Calculated properties

ZrV3C4 (space group R-3m, No. 166), substitutional oxygen on the carbon site (next to 6 V), substituted fraction x = 1/16 | DFT (PBEsol) | mean density of states in a window of roughly ±0.4 eV centred on EF 0.428 states/eV per atom
(100) NbW4Mo surface (space group C2/m, No. 12), slab thickness = 3.9 Å | PET-OMAD-S (machine-learned potential) | E_surf 3.53 J m-2